| Crystal | Symmetry | Functional | Calculated band gap including spin-orbit coupling [eV] |
|---|---|---|---|
| Ba$_2$Rh$_4$InSn | P-3m1 | r2SCAN meta-GGA | 0.00 |
| Ta3W4Mo | P4/mmm | r2SCAN meta-GGA | 0.00 |
| Y$_8$GeTe$_4$S$_3$ | R-3m | HSE06 hybrid DFT | 0.00 |
| TaNb$_2$W | P4/mmm | r2SCAN meta-GGA | 0.00 |